Calculated properties

Calculations on Ac1 Bi2 K1 Li2 in P-3m1 with r2SCAN+rVV10 yield a distance to the next valence band of 0.00 eV. Calculations on Br6 K1 Rb1 Zr1 in P-31c with r2SCAN+rVV10 yield a distance to the next valence band of 0.00 eV.